When the reaction Y-O-H* + LaCp3 → Y-O-La(C5H5)2* + CpH (next cycle's ligand exchange; following O-H* + YCp3 → O-Y(C5H5)2* + CpH and then O-Y(C5H5)2* + H2O → O-Y(C5H5)(OH)* + CpH and then O-Y(C5H5)(OH)* + H2O → O-Y(OH)2* + CpH; the grafted Y is bonded to three O and one OH of the surface) on (101) face of α-cristobalite (SiO2) bearing 4.9 single silanols (≡Si–OH) per square nanometre (1.63 nm² cell) is calculated with transition-state theory on rev-vdW-DF2//r²SCAN+rVV10 (remark: r2SCAN+rVV10 missed its lab check on barriers; a surface group had already gained or lost an atom, unlike in the equation; the products lie above the transition state; the starting fragment isn't quite the equation's), the log10 k for the surface reaction of the adsorbed reactant (k in s⁻¹, 100 °C) is -0.1, the log10 k for the surface reaction of the adsorbed reactant (k in s⁻¹, 200 °C) is 2.5, the log10 k for the surface reaction of the adsorbed reactant (k in s⁻¹, 300 °C) is 4.2 and the log10 k for the surface reaction of the adsorbed reactant (k in s⁻¹, 400 °C) is 5.4.
We ran transition-state theory on HSE06-D3(BJ)//r²SCAN+rVV10 on the reaction GeH3SiH3(g) + H* → SiH3* + GeH4(g) (exchange with a surface group; the molecule's Si atom gives one of its own H atoms to the leaving group, and takes the surface's) at a surface Si atom on (001)-oriented silicon with a chemisorbed hydrogen adlayer (2×1 reconstruction) (2.36 nm² cell) (remark: not checked against measurements; a lower path may exist) and found that its log10 k for the surface reaction of the adsorbed reactant (k in s⁻¹, 800 °C) is 3.5 and its log10 k for the surface reaction of the adsorbed reactant (k in s⁻¹, 1000 °C) is 5.0.